Computed values

## PdPtGe (F-43m, #216)
DFT-r2SCAN results
ΔEf: -0.4 eV atom⁻¹

## La6In5Ge (Cmmm, #65)
DFT-r2SCAN results
ΔEf: -0.7 eV atom⁻¹

## Rb2ZrF6 (P-3m1, #164)
DFT-r2SCAN results
ΔEf: -3.7 eV atom⁻¹

## (N2H5)(N5) (P2_1/c, #14)
r2SCAN+rVV10 results
ΔEf: 0.1 eV atom⁻¹

## Sr4P2O (P2_1/m, #11)
r2SCAN+rVV10 results
ΔEf: -1.7 eV atom⁻¹

## Pd2AuZn5 (I4/mmm, #139)
DFT-r2SCAN results
ΔEf: -0.4 eV atom⁻¹

## BaSr7MnTi7O24 (R3m, #160)
r2SCAN+U results
ΔEf: -3.3 eV atom⁻¹

## Ca2SnGe (P21/m)
DFT-r2SCAN results
ΔEf: -0.7 eV atom⁻¹

## Hf2InAl (P4/mmm, #123)
DFT-r2SCAN results
ΔEf: -0.3 eV atom⁻¹

## NiAl2Si (P-3m1, #164)
DFT-r2SCAN results
ΔEf: -0.3 eV atom⁻¹

## LaAg2Sn (P6_3/mmc, #194)
DFT-r2SCAN results
ΔEf: -0.4 eV atom⁻¹

## PbYCuO3 (Cmcm, #63)
DFT-r2SCAN results
ΔEf: -2.1 eV atom⁻¹

## Sr3RuC4 (C2/m, #12)
DFT-r2SCAN results
ΔEf: -0.1 eV atom⁻¹

## Ca3(SeO3)2I2 (C2/c, #15)
DFT-r2SCAN results
ΔEf: -2.0 eV atom⁻¹

## KZn4SbO7 (P6_3mc, #186)
DFT-r2SCAN results
ΔEf: -1.7 eV atom⁻¹

## Tc2O3F3 (R-3)
DFT-r2SCAN results
ΔEf: -2.0 eV atom⁻¹

## bustamite-type CaFeSi2O6
r2SCAN+U results
ΔEf: -2.9 eV atom⁻¹
observed: CaFeSi2O6 (hedenbergite, C2/c): formation enthalpy -2839.9 kJ/mol (298.15 K)

## LaFe2Ga2B (P4/mmm, #123)
DFT-r2SCAN results
ΔEf: -0.3 eV atom⁻¹

## Y2InSn (P4/mmm)
DFT-r2SCAN results
ΔEf: -0.7 eV atom⁻¹

## MnNiRuGa (F-43m, #216)
DFT-r2SCAN results
ΔEf: -0.3 eV atom⁻¹

## Mg2Co2In (P4/mbm, #127)
DFT-r2SCAN results
ΔEf: 0.1 eV atom⁻¹

## C6H5BF2O2 (P21/c)
r2SCAN+rVV10 results
ΔEf: -0.7 eV atom⁻¹

## Sc3Zr3TiN8 (R-3m, #166)
DFT-r2SCAN results
ΔEf: -1.9 eV atom⁻¹

## C6H12N2S2 (P2_1/c, #14)
r2SCAN+rVV10 results
ΔEf: -0.1 eV atom⁻¹